DFT results

AlIn3Ga4As8 [P3m1] by DFT (r2SCAN) (remark: doubtful: it includes the strain energy of another functional's geometry) -> formation energy -0.41 eV per atom
trigonal ordered W0.5Mo0.5N [P3m1, trigonal] by r²SCAN+rVV10+SOC -> formation energy -0.21 eV per atom
monoclinic VSnSe4 [C2/m, monoclinic] by DFT (LDA) (remark: doubtful: it includes the strain energy of another functional's geometry) -> formation energy -0.44 eV per atom
rhombohedral Ag3PdZn4 [R-3m, rhombohedral] by DFT-PBEsol -> formation energy -0.15 eV per atom
tetragonal WGeSi [I4mm, tetragonal] by DFT-PBEsol -> formation energy -0.22 eV per atom
monoclinic RuCoSi2 [P2_1, monoclinic] by DFT-PBE (remark: doubtful: it includes the strain energy of another functional's geometry) -> formation energy -0.52 eV per atom
rhombohedral Rb4MoSeS3 [R3m, rhombohedral] by PET-OMat-S (machine-learned potential) -> formation energy -0.87 eV per atom
orthorhombic ordered Ga0.2Al0.8N [Imm2, orthorhombic] by DFT-PBEsol -> formation energy -1.32 eV per atom
trigonal In3AsSb2 [P3m1, trigonal] by DFT-PBEsol -> formation energy -0.10 eV per atom
D019 Ti3Al by SevenNet-l3i5 (machine-learned potential) -> formation energy -0.33 eV per atom [experiment: formation enthalpy -23.5 kcal/mol (298 K)]
rhombohedral ordered Mg0.5Zn0.5Te [R3m, rhombohedral] by DFT-PBE (remark: doubtful: it includes the strain energy of another functional's geometry) -> formation energy -0.59 eV per atom
orthorhombic Fe2AlB2 [Cmmm, orthorhombic] by DFT-PBEsol -> formation energy -0.44 eV per atom
PtNiGe [I-4m2] by MACE-MPA-0 (machine-learned potential) (remark: doubtful: it relaxed to a cell whose proportions differ from the given one's by over 8%) -> formation energy -0.30 eV per atom
monoclinic W3GeSi5 [Cm, monoclinic] by rSCAN (remark: doubtful: it includes the strain energy of another functional's geometry) -> formation energy -0.22 eV per atom
In3Ga3SeS2Te3, two-dimensional (2D) nanosheet by DFT-PBEsol -> formation energy -0.32 eV per atom
β-quartz GeO2 by DFT (r2SCAN) (remark: doubtful: it includes the strain energy of another functional's geometry) -> formation energy -1.66 eV per atom [experiment: GeO2 (phase not stated): formation enthalpy -129.2 kcal/mol (298 K, apparently amorphous form, calorimetry)]